{"formula": "aqueous cleavage of the Hf-O bond of Hf(OH)3-OAl(OH)2(H2O) (a cluster model of doped or mixed HfO2) by HF", "case": "3 additional explicit waters, etchant concentration 1 mol/L, via initial coordination of the entering group to the metal", "xc": "r²SCAN-D4/SMD//B3LYP-D4", "remark": "this method missed its lab check; includes the metal's uptake of water; the metal may hold too few waters; forms with a further bridge, which can be much lower, were left out", "ΔGRC relative to isolated reactants (T = 25 °C) [kJ/mol]": -83.7, "free energy of the Hf–F bond-forming transition state TS1 relative to the isolated reactants at 25 °C [kJ/mol]": -45.2, "Gibbs free energy of the intermediate (bond intact, new non-water ligand on the metal) relative to the separated reactants at 25 °C [kJ/mol]": -116.1, "free energy of the second transition state (Hf–O bond breaking) relative to the isolated reactants at 25 °C [kJ/mol]": -69.3, "G_rel of the product complex (25 °C, reference: infinitely separated reactants) [kJ/mol]": -115.0}
{"formula": "Al(CH3)2Cl adsorbed on Al-terminated θ-CuAl2(001) precovered with 8.2 Cl per nm²", "case": "1.46 nm² cell", "xc": "r²SCAN+rVV10//rev-vdW-DF2", "remark": "the same calculation in rev-vdW-DF2 missed its lab check on clean surfaces; the surface itself rearranges; it binds differently on the clean surface", "adsorption energy relative to that on the clean surface (positive = destabilized) [eV]": 1.02}
{"formula": "the aqueous cleavage of the Si-O bond of Si(OSi(OH)3)2F-OSi(OH)3 (a cluster model of SiO2) by water (helped by H3PO4)", "case": "3 further explicit waters, etchant at 1 mol/L, associative path", "xc": "ωB97M-V/C-PCM//B3LYP-D4", "remark": "this method missed its lab check; in ωB97M-V/SMD it lies below a neighboring minimum, so is no barrier from that side", "free energy of the Si–O bond-forming transition state TS1 relative to the isolated reactants at 25 °C [kJ/mol]": 50.9, "Gibbs free energy of the second transition state (H transfer) relative to the separated reactants at 25 °C [kJ/mol]": 59.6, "relative Gibbs energy of the third transition state (hydrogen transfer, 25 °C, separated reactants = 0) [kJ/mol]": 61.0}
{"formula": "one V atom on free-standing monolayer 1H-WSe2 with two Se vacancies, one in each face and as close as they can be", "xc": "HSE06+rVV10 on r²SCAN+rVV10 geometries", "remark": "the same calculation in r2SCAN+rVV10 missed its lab check", "E_bind at the most favourable binding site, free-atom reference, positive when bound [eV]": 3.22, "energy of the transition state for crossing the sheet, with the free atom as zero [eV]": -0.94, "energy of the most strongly bound site measured from the adatom state on the pristine sheet [eV]": -2.01, "relative energy of the pass-through transition state (zero: adatom on pristine sheet) [eV]": 0.27}
{"formula": "gaseous InPhCl2", "case": "name: dichloro(phenyl)indium", "xc": "ωB97M-V//ωB97X-D3(BJ)", "change in cation energy upon geometry optimization from the neutral structure [eV]": -0.26, "change in anion energy upon geometry optimization from the neutral structure [eV]": -1.35}
{"formula": "the reaction COOH* → COH* + O* on Ni(111)", "xc": "optB88-vdW//rev-vdW-DF2", "remark": "the same calculation in rev-vdW-DF2 missed its lab check", "ETS − EIS, with the adsorbed reactant as initial state [eV]": 1.18}
{"formula": "amorphous In-Ga-Zn oxide (In:Ga:Zn = 3:1:1)", "case": "In atom (bonded to 4 O; 3.79 Å from the defect) at interstitial H (charge +1; as a hydroxyl; nearest metals In at 2.6 Å, In at 2.6 Å, In at 3.0 Å, Ga at 3.2 Å and In at 3.8 Å)", "xc": "r2SCAN", "remark": "such values missed their lab check, which had only other elements; a learned potential made the glass", "¹¹⁵In quadrupole coupling C_Q (eQV_zz/h) [MHz]": 201, "asymmetry parameter of the nuclear quadrupole interaction": 0.56}
{"formula": "pristine copper (111) substrate", "case": "C atom (bonded to 2 H, C and Si) of intact adsorbed Si(nPr)(OMe)3, adsorbed at an areal density of 0.67/nm²", "xc": "RPBE ΔSCF on r²SCAN+rVV10 geometries", "remark": "not checked against measurements; the hole is probably overscreened in this small cell", "core-level C 1s binding-energy shift (relative to C bonded to 2 H, C and Si in gaseous Si(nPr)(OMe)3, after adding the adsorbate-free surface's work function) [eV]": -0.09}
{"formula": "wurtzite-type GaN with lithium substituted on 4.17% and silicon on 8.33% of the cation sites", "case": "zero stress, one Ga42Si4Li2N48 special quasirandom structure (SQS)", "xc": "r2SCAN", "remark": "not checked against measurements", "kt² [%]": 1.5}
{"formula": "gaseous NiBr⁻", "case": "triplet, anion of: nickel monobromide", "xc": "ωB97X-D3(BJ)", "remark": "a ground state's spin is unsure", "charge on the Ni atom from Hirshfeld population analysis (HPA) [e]": -0.47, "charge on the Br atom from Hirshfeld population analysis (HPA) [e]": -0.53, "Hirshfeld spin population on the Ni atom": 1.92, "Hirshfeld spin population on the Br atom": 0.08}
{"formula": "Ta(NMe2)5 adsorbed on fluorinated monoclinic ZrO2(-111), with 18.0 F per nm²", "case": "0.75 intact molecules per nm²", "xc": "RPBE-D3//r²SCAN+rVV10", "remark": "not checked against measurements; the surface is metastable, as it has a lower form; a bond of the surface opens", "energy of adsorption, negative when adsorption is favorable [eV]": -1.91}
{"formula": "4H-SiC", "case": "H_i center, 4H polytype, charge +1, atom: C with 1 H at 1.11 Å and 4 Si at 1.94 to 2.01 Å, 1.1 Å from the defect", "xc": "r²SCAN ΔSCF", "remark": "such values missed their lab check; it made C-H's shift too negative", "C 1s core-level shift relative to the same site in the perfect crystal [eV]": 1.63, "C 1s XPS chemical shift vs. the mean of all carbon sites in the defect-free crystal [eV]": 1.61}